Calculated properties

Calculations on an adlayer of acac on Mo(111) (1.55 nm² cell, acac: acetylacetonate) with rev-vdW-DF2 (remark: not checked against measurements) yield an E_f/adsorbate (mean) at 0.6 per nm², gas references CH4, H2O and H2 of 2.29 eV, an E_f/adsorbate (mean) at 1.9 per nm², gas references CH4, H2O and H2 of 2.19 eV, an E_f/adsorbate (mean) at 2.6 per nm², gas references CH4, H2O and H2 of 2.45 eV, an E_f/adsorbate (mean) at 3.2 per nm², gas references CH4, H2O and H2 of 2.73 eV and an E_f/adsorbate (mean) at 3.9 per nm², gas references CH4, H2O and H2 of 3.14 eV.